Simulation summary

- Mg3BeN2O [P4/mmm]: evGW0@r2SCAN calculated E_g (direct) 3.353 eV
- cubic HgMg3S4 [P-43m], ε_biax = +1% in the (110) plane: GGA-PBEsol calculated E_g (direct) 1.819 eV